DFT results

1. BAs (F-43m) with a substitutional germanium concentration of 1.1×10²¹ cm⁻³ (3.12% of the boron sublattice), neutral dopants in a periodic supercell, undoped r2SCAN lattice parameters, without SOC: TASK on r2SCAN geometries (remark: the same calculation in HSE06 missed its lab check) Fermi level position with respect to the valence band edge (EF − Ev) 1.770 eV, optical m* for n-type carriers 0.359 m_0, ωp (unscreened) 2.09 eV
2. P-doped ZnO (P63mc, 2.78% of Zn sites substituted, 1.2×10²¹ cm⁻³), periodic array of neutral dopants, undoped r2SCAN lattice, site symmetry m, no SOC: DFT-r2SCAN (remark: the same calculation in HSE06 missed its lab check; another form is close in energy, and other methods may prefer it) Fermi level position with respect to the valence band edge (EF − Ev) 2.473 eV, optical band gap widening 1.377 eV, optical m* for n-type carriers 0.513 m_0, ωp (unscreened) 1.78 eV
3. InGaZnO₄ (R3m) doped with tungsten to 7.7×10²⁰ atoms/cm³ (6.25% of the zinc sites), layered crystal, Ga and Zn never sharing a layer, neutral dopant supercell, cell not relaxed after doping (undoped r2SCAN lattice), 3m site, no spin-orbit: LAK on r2SCAN geometries (remark: the same calculation in HSE06 missed its lab check) Fermi level position with respect to the valence band edge (EF − Ev) 3.396 eV, optical band gap widening 1.439 eV, optical m* for n-type carriers 0.499 m_0, ωp (unscreened) 2.06 eV
4. GaAlAs2 (P-4m2) with Te on 3.12% of the As sites (6.8×10²⁰ cm⁻³), ordered alloy, periodic array of neutral dopants, at the undoped r2SCAN lattice, no spin-orbit coupling: LAK on r2SCAN geometries (remark: the same calculation in HSE06 missed its lab check; the sampled k-points may miss some valleys) Fermi level position with respect to the valence band edge (EF − Ev) 2.187 eV, optical band gap widening 0.239 eV, optical m* for n-type carriers 0.354 m_0, ωp (unscreened) 1.63 eV
5. AlAs (F-43m) with a substitutional sulfur concentration of 1.4×10²¹ cm⁻³ (6.25% of the arsenic sublattice), neutral dopants in a periodic supercell, undoped r2SCAN lattice parameters, without SOC: LAK on r2SCAN geometries (remark: the same calculation in HSE06 missed its lab check) Fermi level position with respect to the valence band edge (EF − Ev) 2.652 eV, optical m* for n-type carriers 0.462 m_0, ωp (unscreened) 2.02 eV
6. MgZnO₂ in space group Pmc2₁ with 3.12% Nb substitution on the Zn sublattice, 6.6×10²⁰ cm⁻³, neutral dopants arranged periodically in an ordered alloy, fixed undoped r2SCAN cell, without spin-orbit interaction: DFT-r2SCAN (remark: the same calculation in HSE06 missed its lab check) Fermi level position with respect to the valence band edge (EF − Ev) 3.390 eV, optical band gap widening 0.738 eV, optical m* for n-type carriers 0.448 m_0, ωp (unscreened) 1.43 eV
7. InGaZnO₄ (R3m) doped with zirconium to 4.9×10²⁰ atoms/cm³ (4% of the zinc sites), gallium and zinc occupying different crystal layers, neutral dopant superlattice, r2SCAN cell parameters of the undoped host, SOC excluded: TASK on r2SCAN geometries (remark: the same calculation in HSE06 missed its lab check) Fermi level position with respect to the valence band edge (EF − Ev) 3.685 eV, optical band gap widening 1.023 eV, optical m* for n-type carriers 0.421 m_0, ωp (unscreened) 1.79 eV
8. cubic BN (F-43m) with Se on 6.25% of the N sites (5.3×10²¹ cm⁻³), periodic array of neutral dopants, at the undoped r2SCAN lattice, no spin-orbit coupling: LAK on r2SCAN geometries (remark: the same calculation in HSE06 missed its lab check; the Fermi level is uncertain) Fermi level position with respect to the valence band edge (EF − Ev) 5.650 eV